[transition-state theory on ωB97M-V//r2SCAN+rVV10] amorphous SiO₂ film surface with an areal OH density of 4.1/nm², reaction OH* + PhSH → SPh* + H2O (PhSH = benzenethiol), 10 Pa gas pressure, 1.45 nm² cell (remark: r2SCAN+rVV10 missed its lab check on sticking probabilities; one patch of a glass that a learned potential made; the slab has a lower form): log10 of the site-normalised net rate (s⁻¹) at 150 °C, parallel reactions not considered = -14.7, log10 of the site-normalised net rate (s⁻¹) at 250 °C, parallel reactions not considered = -12.3, log10 of the site-normalised net rate (s⁻¹) at 350 °C, parallel reactions not considered = -10.7, log10 of the site-normalised net rate (s⁻¹) at 450 °C, parallel reactions not considered = -9.5